With RPBE//rev-vdW-DF2, we obtain for RhCl3* + AlH2* -> AlH2Cl* + RhCl2* on Al/Rh-terminated RhAl (110) (remark: this method puts whole depositions too far uphill) a ΔE_rxn (species adsorbed separately) of -1.79 eV.

With optB88-vdW//rev-vdW-DF2, we obtain for the reaction SiClOCH3* → CH3O* + SiCl* on Si-terminated NbSi2(10-12) (remark: the same calculation in rev-vdW-DF2 missed its lab check; the barrier may be too low, as DFT didn't follow the whole path) an activation energy (E_a) relative to the adsorbed reactant state of 0.19 eV.

Calculations on inward migration of atomic hydrogen at the (111) surface of iridium (the most weakly bound atom of an adsorbed layer of 10.3 H atoms/nm² (6 per cell), with the others left on the surface, from its most stable site on the surface to that up to 2.15 Å deep, no tunneling) with RPBE + harmonic transition-state theory on rescaled rev-vdW-DF2 geometries and vibrations (remark: not checked against measurements; a lower route may have been missed; the saddle leads to a state with another adatom moved) yield a rate constant at 200 °C expressed as log₁₀(k/s⁻¹) of -1.7, a rate constant at 300 °C expressed as log₁₀(k/s⁻¹) of 0.9 and a rate constant at 400 °C expressed as log₁₀(k/s⁻¹) of 2.6.

Calculations on the H_{i}–C_{i} complex in Si-I (charge 0, C1 symmetry, local vibrational mode: the 3rd highest of 7, a bend or wag of H across its bond to C) with RPBE at r²SCAN's lattice yield a harmonic vibrational frequency (64-site supercell, single k-point) of 903 cm-1.

With detailed balance with unit sticking on optB88-vdW//rev-vdW-DF2, we obtain for the (CH3)2NNH2/Ru(0001) adsorption system (remark: the same calculation in rev-vdW-DF2 missed its lab check on binding energies) a log10 of the desorption rate constant in s⁻¹ at 200 °C of -0.5, a log10 of the desorption rate constant in s⁻¹ at 300 °C of 2.6 and a log10 of the desorption rate constant in s⁻¹ at 400 °C of 4.8.

Calculations on gaseous GaHMe2 (name: hydridodimethylgallium) with CCSD(T)//ωB97X-D3(BJ) (remark: not checked against measurements; the ion is at best metastable) yield an adiabatic electron affinity of -0.03 eV and an anion VDE of 0.66 eV.

With PBEsol + harmonic transition-state theory on rescaled r²SCAN geometries and vibrations, we obtain for interstitial N (N_{i}) diffusion in cubic V (space group Im-3m) (p(NH3) = p(H2) = 1 bar, assuming a dilute solution and no compound formation) (remark: the same calculation in r2SCAN missed its lab check on diffusivities; run without spin, though r2SCAN would give the crystal moments; beyond the dilute limit, so only a formal value) a log10 P (permeability in atoms/m/s, T = 100 °C) of 34.7, a log10 P (permeability in atoms/m/s, T = 400 °C) of 29.8 and a log10 P (permeability in atoms/m/s, T = 800 °C) of 27.8.

Calculations on a surface O atom (bonded to H and 2 Al, and to Ru of the adsorbate; donating 2 H bonds to O; 0.1 Å above the adsorbate-free surface's top heavy atom) beside the adsorbed product of the step Ru(chd)(CO)3 → Ru(chd)(CO)2* + CO (chd = 1,3-cyclohexadiene) on hydroxylated α-Al2O3(0001) (15.3 bridging OH/nm²) (surface coverage 0.73 nm⁻²) with PBEsol ΔSCF on r²SCAN+rVV10 geometries (remark: its lab check passed, but had no case like this; the product may have lower forms) yield an E_B(O 1s) (adsorbate-free surface E_vac = 0, calibrated to one experimental line) of 535.64 eV and a XPS chemical shift of O 1s from the substrate component of 1.30 eV.

Calculations on a pair of neutral H and Cu atoms in vacuum (most stable electronic state found, E = 0 for the dissociated atoms) with scalar-relativistic LDA (remark: not checked against measurements) yield a pair potential V(r) at r = 0.25 Å of 398.2 eV, a pair potential V(r) at r = 0.3 Å of 255.1 eV, a pair potential V(r) at r = 0.35 Å of 168.5 eV, a pair potential V(r) at r = 0.4 Å of 114.5 eV, a pair potential V(r) at r = 0.45 Å of 79.74 eV and a pair potential V(r) at r = 0.5 Å of 56.64 eV.

With r2SCAN, we obtain for an O atom (bonded to 2 In and 1 Ga; 3.46 Å from the defect) at an O vacancy holding one H (charge -1; as H on metal; the missing O was bonded to 1 In and 3 Zn; nearest metals In at 1.6 Å, In at 1.8 Å, Zn at 2.0 Å, Zn at 3.6 Å and In at 3.9 Å) in a-InGaZnO4 (cooling rate 270 K/ps) (remark: not checked against measurements; a learned potential made the glass; metals trap two of the electrons, and in HSE06 such forms are almost never as stable as charge +1; includes a lasting rearrangement of the glass; without the cell's charged background, about 0.2 eV higher per unit of positive charge; with the core hole its sign may differ) an O 1s BE shift (initial state only) vs. mean O BE of the defect-free film of 0.15 eV and a ΔE_B(O 1s, initial state) with respect to the same site in the defect-free cell of 0.01 eV.

With r²SCAN+rVV10, we obtain for a free-standing (-101) film of 8 cation layers cut from monoclinic (P21/c) HfO2 (2×1 cell, bare) (remark: not checked against measurements) an E_surf (mean of both faces) of 1.9 J/m^2, an E_rel (reference: bulk monoclinic P21/c) of 500.6 meV per cation and an abs. face-to-face vacuum-level offset of 0.00 eV.

Calculations on the gas-phase dissociative ionization e⁻ + Mo(vinyl)F5 → MoF5⁺ + C2H3 + 2 e⁻ with B2GP-PLYP-D3(BJ)//ωB97X-D3(BJ) (remark: not checked against measurements) yield a thermochemical onset at 0 K of 11.45 eV.

Calculations on a surface Si atom (bonded to H, Si and Ge, and to Si of the adsorbate; 0.1 Å above the adsorbate-free surface's top heavy atom) beside reacted SiF2 (inserted into a surface Ge-Si bond) on H-terminated Si0.5Ge0.5(100)-(2×1) (one H per dimer atom) (surface coverage 0.82 nm⁻²) with r²SCAN on r²SCAN+rVV10 geometries (remark: one random arrangement of the alloy; other products may be lower) yield a net Bader charge of the silicon atom in the ground state of 0.75 e and a q_Bader(Si) with the core hole (hole charge included) of -0.54 e.

With optB88-vdW//rev-vdW-DF2, we obtain for ScCl3* + AlI2* -> AlClI2* + ScCl2* on Al/Sc-terminated Al3Sc (111) (remark: the same calculation in rev-vdW-DF2 missed its lab check; the barrier may be too low, as DFT didn't follow the whole path; the top lies below the separated reactants or products) an activation energy relative to the separately adsorbed reactants of 0.56 eV.

Calculations on gaseous PbCl3⁻ (singlet, anion of: lead trichloride) with ωB97X-D3(BJ) yield a zero-point energy of 0.065 eV.

Calculations on the aqueous Si(NH2)3-N(CH3)SiH3 + F⁻ reaction (Si–N cleavage, SiCN cluster model) (3 additional explicit water molecules, 1 M etchant, associative mechanism) with PBE0-D3(BJ)/SMD//B3LYP-D4 (remark: this method missed its lab check; the change with temperature is unreliable; ωB97M-V's Si-N barriers are far below those from measured etch rates) yield a decadic logarithm of the Eyring–Polanyi rate per bond in s⁻¹ at 80 °C with etchant at 1 mol dm⁻³ of 0.0.

Calculations on orthorhombic Te3Y (space group Cmcm) (structure optimized with r2SCAN, axes chosen so that b > c > a) with r²SCAN+SOC (remark: without dispersion, so weakly bound layers or chains may lie too far apart) yield an average Fermi velocity of 14.6 ×10⁵ m/s.

Calculations on Br_{Se} in zinc-blende SeZn (space group F-43m) (optimal growth conditions for doping, Br at -1.57 eV and Se at -1.7 eV on a chemical-potential scale where the pure elements are 0) with r²SCAN with HSE06 band edges + a hydrogenic model with r²SCAN's band mass (remark: not checked against measurements) yield a formation energy at the VBM for charge state 0 of 1.34 eV.

Calculations on TaCl5 adsorbed on a full inhibitor layer of aniline (bound by aniline → C6H6N* + ½ H2; 2.6 per nm²) on clean molybdenum (110) surface (simulation cell cross-section 1.54 nm²) with rev-vdW-DF2//r²SCAN+rVV10 (remark: not checked against measurements) yield a non-dissociative adsorption energy (negative if bound) of -0.87 eV.

With r²SCAN+rVV10 with PBEsol's Born charges and ε∞, we obtain for anatase TiO2 with 2 Y for Ti and 1 Mo for Ti in 8 formula units (lowest arrangement found, stress-free, space group P1, the ideal anatase cell's axes a ≤ b, single domain at 0 K and fixed strain) (remark: this method missed its lab check; the anatase cell is partly reconstructed; the cell is polar, so this may be a frozen ferroelectric's response) a directionally averaged static relative permittivity ε_r of 32.3, a zero-frequency relative permittivity along a of 30.4, a static κ along the b axis of 49.2 and a static dielectric constant along c of 17.3.

Calculations on Li_{Ca} in fluorite CaF2 with r²SCAN with HSE06 band edges (remark: the carriers may be the host's own; a charge may not be stable; the host's gap may be too narrow; the carriers probably lie mostly on the host's atoms; this method missed its lab check) yield a trap level E_t − E_v (1+/0) of 0.51 eV and a trap depth E_c − E_t (1+/0) of 8.94 eV.

With BEEF-vdW on rescaled rev-vdW-DF2 geometries, we obtain for W in place of one Ta atom in the top plane of the Ta(110) surface (remark: the same calculation in rev-vdW-DF2 missed its lab check on pure metals) a substitutional energy of W at the Ta site (μ_W and μ_Ta from the pure solids) of 0.17 eV and a segregation energy relative to the equivalent site 4.6 Å below the surface (negative if this site is favored) of 0.37 eV.

Calculations on the V_{La}–N_{O} complex in A-type La2O3 (charge +1, spin 1/2, on the O site with 4 La at a mean 2.39 Å, about C1 symmetry, nucleus: La with 7 O at 2.36 to 2.67 Å, 3.93 Å from the atom with the most spin) with HSE06 yield an atomic spin population (Voronoi partitioning) of 0.005 electrons, an atomic d spin population ρ_d (PAW sphere) of 0.002 electrons and a f-orbital spin population in the atom's PAW sphere of 0.001 electrons.

With r²SCAN+rVV10, we obtain for BH3 adsorbed on amorphous SiO2 with 4.1 OH per nm² (coverage 0.69 per nm², intact) (remark: this method missed its lab check; one small patch, and a learned potential made the glass; the surface is metastable, as it has a lower form; at best metastable, as a reacted form is lower in r2SCAN+rVV10) an energy of adsorption from half an isolated B2H6 molecule of 0.05 eV.